First-principles data

HISS run on In4Al4NAs7 [R3m, #160] finished: mean atomic volume = 23.4 Å3/atom
SevenNet-0 (machine-learned potential) run on GeSn2 [P3m1, #156], ε_[0001] = +1.5%, uniaxial finished: strain energy Es = 0.751 meV/atom, axial stress under uniaxial loading (tensile positive) = 0.497 GPa
HSE06 run on CaAuMgSi2 [I-4m2, #119] finished: elastic constant C33 = 158.7 GPa, elastic constant C44 = 58.08 GPa, ν (Hill average) = 0.242, aggregate compressional wave velocity VP = 5.098 km/s, transverse sound velocity vt of the polycrystalline aggregate = 2.974 km/s, Debye temperature from elastic wave velocities = 365.8 K
r²SCAN run on Mg3N2 [P63/mmc], -1.5% biaxial strain in the (0001) plane finished: lowest q = 0 optical phonon frequency ν_opt (minus sign if imaginary) = 141.6 1/cm
PBEsol run on In6N2P2SbAs [P1] finished: mean atomic volume = 23.2 Å3/atom
PBEsol run on CsInO2 [R3m, #160] finished: hole effective mass (harmonic mean over directions) = 0.873 m_0, VRH shear modulus G = 36.00 GPa, E_VRH = 95.37 GPa, elastic constant C11 = 175.3 GPa, elastic constant C12 = 71.46 GPa
BEEF-vdW run on AgSc2AsSe2 [I-4m2, #119], with the lattice vectors of AgGa2AsSe2 finished: lowest q = 0 optical phonon frequency ν_opt (minus sign if imaginary) = -30.37 1/cm
PBEsol run on SnGeSeTe [R3m, #160], at a pressure of 0.5 GPa (remark: without LO-TO splitting) finished: highest Γ-point phonon frequency = 165 1/cm
r²SCAN run on GdCuO2 [P63/mmc] (remark: without LO-TO splitting) finished: highest Γ-point phonon frequency = 726 1/cm
HSEsol run on Ti4WRu3 [P4/mmm, #123] finished: lowest q = 0 optical phonon frequency ν_opt (minus sign if imaginary) = 83.52 1/cm
r²SCAN run on Rb3WO3F3 [R3, #146] finished: theoretical VBM–CBM gap = 5.02 eV
PBEsol run on zincblende boron monophosphide, ε_[110] = +2%, uniaxial finished: strain energy Es = 5.212 meV/atom, axial stress under uniaxial loading (tensile positive) = 7.238 GPa
MACE-MPA-0 (machine-learned potential) run on LaBi2O4I [P4/mmm] finished: E_form = -2.07 eV per atom
r²SCAN run on Y3LuB4 [Cm, #8], (001) in-plane biaxial strain of +0.8% finished: DOS within ~0.2 eV of EF = 0.583 states/eV per atom, strain energy Es = 1.546 meV/atom, avg. in-plane stress (+ = tension) = 1.629 GPa
PET-OMat-S (machine-learned potential) run on Pb3SnSe4 [C2/m, #12] finished: E_form = -0.53 eV per atom
PBEsol run on Sn2Cd3S2Te3 [R-3m, #166] finished: mean atomic volume = 25.4 Å3/atom
PET-OMat-S (machine-learned potential) run on Cu2Co2PtNi [P4/mmm] finished: VRH shear modulus G = 81.68 GPa, E_VRH = 212.7 GPa, elastic constant C11 = 315.9 GPa, elastic constant C12 = 98.23 GPa, elastic constant C13 = 149.8 GPa, elastic constant C33 = 202.0 GPa
HSE06 run on Sc4Se5S [Pm] (remark: without LO-TO splitting) finished: highest Γ-point phonon frequency = 341 1/cm
r²SCAN run on Rb2SeCl4Br2 [I4/mmm, #139] finished: hole effective mass (harmonic mean over directions) = 1.529 m_0
rev-vdW-DF2 run on Au2Al [P-62m, #189] finished: E_form = -0.28 eV per atom; vs measured: Au2Al (γ): formation enthalpy -104.7 kJ/mol
r²SCAN run on Pt3P2 [P-4m2, #115] finished: mean atomic volume = 15.7 Å3/atom
PBEsol run on CsAlSe3 [Cc], +0.8% biaxial strain in the (001) plane finished: lowest q = 0 optical phonon frequency ν_opt (minus sign if imaginary) = 20.53 1/cm
LDA run on NaNS3 [R-3c, #167] finished: DOS within ~0.2 eV of EF = 0.107 states/eV per atom
LDA (VWN) run on PbCaS2 [R-3m] finished: theoretical VBM–CBM gap = 1.58 eV